r2SCAN predicts that In3MgSn4Sr2 (P-4m2) has an interband ε2 (0.5 eV) of 38, an interband ε2 (0.75 eV) of 20, an interband ε2 (1 eV) of 16, an interband ε2 (1.25 eV) of 15, an interband ε2 (1.5 eV) of 16 and an interband ε2 (2 eV) of 29.

r2SCAN gives InPd5Zn2 (I4/mmm) an interband ε2 (0.5 eV) of 56, an interband ε2 (0.75 eV) of 35, an interband ε2 (1 eV) of 28, an interband ε2 (1.25 eV) of 25, an interband ε2 (1.5 eV) of 27 and an interband ε2 (2 eV) of 19.

r2SCAN gives Y2Au3Al4Sn (P-4m2) an interband ε2 (3 eV) of 16 and an interband ε2 (5 eV) of 6.7.

r2SCAN predicts that IrPtGe2 (Pmc21) has an interband ε2 (0.5 eV) of 7.8, an interband ε2 (0.75 eV) of 11, an interband ε2 (1 eV) of 14, an interband ε2 (1.25 eV) of 16, an interband ε2 (1.5 eV) of 19 and an interband ε2 (2 eV) of 18.

r2SCAN predicts that CaPtRhSi2 (I-4m2) has an interband ε2 (3 eV) of 10 and an interband ε2 (5 eV) of 6.0.

r2SCAN gives PtTa2 (Fmmm) an interband ε2 (3 eV) of 18 and an interband ε2 (5 eV) of 14.

r2SCAN predicts that O5Sc5Si (C2/m) has an interband ε2 (3 eV) of 6.3 and an interband ε2 (5 eV) of 3.5.

r2SCAN gives DyPdGa (Pnma) an interband ε2 (3 eV) of 9.1 and an interband ε2 (5 eV) of 8.3.

r2SCAN predicts that Sc5RhPd2 (Pbam) has an interband ε2 (0.5 eV) of 59, an interband ε2 (0.75 eV) of 44, an interband ε2 (1 eV) of 34, an interband ε2 (1.25 eV) of 34, an interband ε2 (1.5 eV) of 23 and an interband ε2 (2 eV) of 15.

r2SCAN predicts that MgSc4 (I4/mmm) has an interband ε2 (3 eV) of 8.1 and an interband ε2 (5 eV) of 3.1.

r2SCAN gives Mg8PdSi2 (C2/m) an interband ε2 (0.5 eV) of 41, an interband ε2 (0.75 eV) of 39, an interband ε2 (1 eV) of 41, an interband ε2 (1.25 eV) of 41, an interband ε2 (1.5 eV) of 34 and an interband ε2 (2 eV) of 29.

r2SCAN predicts that PdPtSi2 (P21/m) has an interband ε2 (0.5 eV) of 34, an interband ε2 (0.75 eV) of 21, an interband ε2 (1 eV) of 14, an interband ε2 (1.25 eV) of 12, an interband ε2 (1.5 eV) of 13 and an interband ε2 (2 eV) of 15.

r2SCAN gives La2Rh5Sb2 (P4/mmm) an interband ε2 (0.5 eV) of 78, an interband ε2 (0.75 eV) of 57, an interband ε2 (1 eV) of 45, an interband ε2 (1.25 eV) of 32, an interband ε2 (1.5 eV) of 23 and an interband ε2 (2 eV) of 17.

r2SCAN predicts that Au2HfRh (P4/nmm) has an interband ε2 (3 eV) of 15 and an interband ε2 (5 eV) of 11.

r2SCAN gives Co5Fe (Cmmm) an interband ε2 (3 eV) of 18 and an interband ε2 (5 eV) of 4.3.

r2SCAN predicts that TbMnSi (Pnma) has an interband ε2 (3 eV) of 10 and an interband ε2 (5 eV) of 9.0.